compound	symmetry	functional	resistivity–mean free path product along the worst axis [×10⁻¹⁶ Ω m²]
Ba3Ga2Si2	Immm	r2SCAN	324